{"compound": "Al2AuTi3", "space_group": "P4/mmm", "method": "GGA-PBEsol", "E_form [eV atom⁻¹]": -0.4}
{"compound": "Ni4Ru", "space_group": "Immm", "system": "(010) surface plane, 7.1 Å thick film", "method": "GGA-PBEsol", "WF [eV]": 5.1}